Compound & Symmetry & Case & Method & N(E) within ~0.4 eV of E_F [states/eV per atom] \\
\hline
Hf₄O & C2/c & tungsten-on-hafnium substitution (W(Hf)) (14-fold site), site fraction 1/24 & r2SCAN meta-GGA & 0.556 \\